WV3Nb2 [#166]; DFT-r2SCAN; worst-axis resistivity scaling figure of merit ρ0 × λ: 24.8 ×10⁻¹⁶ Ω m²
GaIn2BaGe [#44]; DFT-r2SCAN; L*: 81; a* value: 1; CIELAB b*: -3; CIELAB chroma C*: 3
PuSr2KBr8 [#10]; r2SCAN+U; valence band edge splitting ΔEv between spin channels: 0.68 eV; opposite-spin conduction band edge above the CBM: 1.72 eV
Ru3Sr4O12 [#31]; DFT-r2SCAN; closest Ru–O contact distance: 1.81 Å; closest Sr–O contact distance: 2.47 Å